Simulation summary

* Ta2MoVS8 in No. 25, H_i^{0} center, 24-atom cell, from the pure elements: BEEF-vdW (remark: doubtful: it includes the strain energy of another functional's geometry) formation enthalpy 0.10 eV
* Sc10Ge4N3 in No. 139, V_Ge^{0} center (12-fold site), 34-atom cell, from the pure elements: LDA (remark: doubtful: it includes the strain energy of another functional's geometry) formation enthalpy 4.01 eV
* Nb4CoRu3Al2 in No. 5: HSE06 E_f -0.24 eV per atom
* (11-20)-oriented CaMg2AsSb surface in No. 156, 11.2 Å film: LDA calculated energy gap 0.92 eV
* Zr5Ga2Sb in No. 69, Ge_Sb center, 1 in 4: PBEsol electronic DOS in a window of about ±0.4 eV centered on the Fermi energy 1.116 states/eV per atom
* tolbachite (CuCl2) in C2/m, sheet, 2 layers: r²SCAN+D3(BJ) (remark: doubtful) calculated energy gap 0.74 eV
* GaAl3P2As2 in P-4m2, neutral Al-on-As antisite, 32-atom cell: PBEsol+D3(BJ) (remark: doubtful: the moment doesn't fit the electron count, so bands are partly filled on this k-mesh) total spin moment ms of the cell 0.578 μ_B, maximum site-projected spin moment 0.186 μ_B
* Co4Pt3Ni in No. 71: HISS calculated energy gap 0.00 eV
* rhombohedral antimony telluride, Co_Sb center, 1 in 14: HSE06 (remark: doubtful: it includes the strain energy of another functional's geometry) ΔE_sub 0.42 eV
* Sr2ScNbO6 in C2/m, F substituting for O (5-fold site), 1 in 24: r²SCAN+D3(BJ) calculated largest energy gap near the Fermi level 3.566 eV, calculated electronic gap between occupied and empty levels 0.000 eV
* Y2PtTe, (11-20) surface slab, about 10 Å thick (on the ordered crystal's own axes): HSE06 calculated energy gap 0.00 eV
* TiVIn in I4mm: PET-OMat-S (machine-learned potential) bulk elastic modulus 103 GPa